Q: What does r²SCAN give for LuSc5Se4S4 in P-1?
A: The formation enthalpy is -2.12 eV atom⁻¹.

Task: estimate the PBEsol result for Pb2 S1 Se2 Sn1 in P-3m1.
Answer: formation enthalpy -0.51 eV atom⁻¹

Q: What does HSE06 give for Sc6RuIr4 in Immm?
A: The formation enthalpy is -1.04 eV atom⁻¹.

Task: estimate the HSE06 result for FeCo3Ni2 in P-1 (remark: doubtful: it includes the strain energy of another functional's geometry).
Answer: formation enthalpy -0.16 eV atom⁻¹

Q: What does LDA give for Rh5Co8Ni3 in P3m1 (remark: doubtful: it includes the strain energy of another functional's geometry)?
A: The formation enthalpy is 0.10 eV atom⁻¹.

Task: estimate the OFR2 result for Al2 Ca4 N1 in I4_1/amd (remark: doubtful: it includes the strain energy of another functional's geometry).
Answer: formation enthalpy -0.56 eV atom⁻¹

Task: estimate the HSE06 result for Sc3InS6 in R3.
Answer: formation enthalpy -1.76 eV atom⁻¹

Task: estimate the MACE-MPA-0 (machine-learned potential) result for O2 Te1 in Ima2.
Answer: formation enthalpy -1.19 eV atom⁻¹
As measured, O2 Te1 (P41212) has a formation enthalpy of -322.6 kJ/mol (298 K).

Q: What does HSE06 give for Al1 Ga2 Ni1 in Cmcm (remark: doubtful: it includes the strain energy of another functional's geometry)?
A: The formation enthalpy is -0.32 eV atom⁻¹.

Q: What does HSE06 give for La1 Mg1 Si2 in I4_1/amd (remark: doubtful: it includes the strain energy of another functional's geometry)?
A: The formation enthalpy is -0.63 eV atom⁻¹.

Task: estimate the BLYP result for Ba1 Pb1 Sn1 Te3 in C2/m (remark: doubtful: it includes the strain energy of another functional's geometry).
Answer: formation enthalpy -0.90 eV atom⁻¹

Task: estimate the HSE06 result for F6 Mg1 Zn2 in P-31m.
Answer: formation enthalpy -2.86 eV atom⁻¹

Q: What does MS-PBEl give for Ag2 Al4 Ga1 in R-3m (remark: doubtful: it includes the strain energy of another functional's geometry)?
A: The formation enthalpy is -0.08 eV atom⁻¹.

Task: estimate the r2SCAN+rVV10 result for Ni5 Se2 Sn1 in I4/mmm.
Answer: formation enthalpy -0.28 eV atom⁻¹

Task: estimate the r²SCAN result for Ag2 Ba2 In1 S2 Se4 Y1 in C2/m.
Answer: formation enthalpy -1.49 eV atom⁻¹

Q: What does r²SCAN give for As1 Mn2 V1 in Fm-3m?
A: The formation enthalpy is -0.09 eV atom⁻¹.

Q: What does r²SCAN give for F6 Hg1 K1 Li1 in P312?
A: The formation enthalpy is -1.91 eV atom⁻¹.

Task: estimate the MACE-MPA-0 (machine-learned potential) result for Ag4Al3 in Cm.
Answer: formation enthalpy -0.06 eV atom⁻¹

Task: estimate the vdW-DF2 result for Ga2 Mo1 Ta2 in P4/mbm (remark: doubtful: it includes the strain energy of another functional's geometry).
Answer: formation enthalpy 0.04 eV atom⁻¹

Q: What does r²SCAN give for C1 N1 Sc8 Si4 in Cmmm?
A: The formation enthalpy is -0.96 eV atom⁻¹.

Task: estimate the LDA result for Ba1 Cd2 Ge2 Li2 in R-3m (remark: doubtful: it includes the strain energy of another functional's geometry).
Answer: formation enthalpy -0.46 eV atom⁻¹

Q: What does WC give for CdZn5Te6 in Cm (remark: doubtful: it includes the strain energy of another functional's geometry)?
A: The formation enthalpy is -0.39 eV atom⁻¹.

Task: estimate the SevenNet-0 (machine-learned potential) result for Fe3Co8Pd2 in C2/m.
Answer: formation enthalpy 0.02 eV atom⁻¹

Task: estimate the r2SCAN+D3(BJ)-ATM result for Au1 K1 S3 in C2/c.
Answer: formation enthalpy -0.59 eV atom⁻¹